## Ge4La5 (space group Pnma, No. 62)
r2SCAN+rVV10 results
G-modulus: 28 GPa
Young's modulus: 73 GPa

## BiOSc2 (space group P63/mmc, No. 194)
r2SCAN+rVV10 results
atomic volume: 17.4 Å³ per atom